* glassy InGaZnO4, In atom (neighbours O at 2.08, 2.12, 2.14 and 2.20 Å; nearest metal Ga at 3.01 Å; 5.13 Å from the defect) with the most spin in its sphere at an O vacancy holding one H (charge 0; as H on metal; the missing O was bonded to 2 Ga and 2 Zn; nearest metals Zn at 1.7 Å, Zn at 2.0 Å, Ga at 2.2 Å, Ga at 2.4 Å and Zn at 3.4 Å): HSE06 on r2SCAN geometries (remark: not checked against measurements; a learned potential made the glass; this method's Ga and In couplings were 30 to 70% too small in two measured radicals; the isotropic part lacks core polarization; this form is never the stable one in HSE06) isotropic ¹¹⁵In hyperfine coupling 1437 MHz, principal ¹¹⁵In hyperfine value (smallest in size) 1353 MHz, principal ¹¹⁵In hyperfine value (middle in size) 1357 MHz, principal ¹¹⁵In hyperfine value (largest in size) 1601 MHz
* amorphous In-Ga-Zn oxide (In:Ga:Zn = 1:3:6), In atom (neighbours O at 2.06, 2.09, 2.10, 2.15 and 2.28 Å; nearest metal Zn at 2.66 Å; 4.02 Å from the defect) at an O vacancy with one H 2.8 Å away (charge 0; as H on metal; the missing O was bonded to 2 In, 1 Ga and 1 Zn; the metals nearest to the vacant site are In at 1.2 Å, Zn at 1.9 Å, Ga at 2.5 Å, In at 3.2 Å and Zn at 3.4 Å): LAK on r2SCAN geometries (remark: not checked against measurements; a learned potential made the glass; it may ionize in a larger cell; the isotropic part lacks core polarization; this form is never the stable one in HSE06) isotropic ¹¹⁵In hyperfine coupling 121 MHz, principal ¹¹⁵In hyperfine value (smallest in size) 118 MHz, principal ¹¹⁵In hyperfine value (middle in size) 119 MHz, principal ¹¹⁵In hyperfine value (largest in size) 126 MHz